Calculated properties

compound; space group; system; functional; energy given off on taking up H2 [eV per molecule]; mass that the first step takes up as H2 [%]
YCH; C2/m; species: H2; r2SCAN; 1.16; 0.99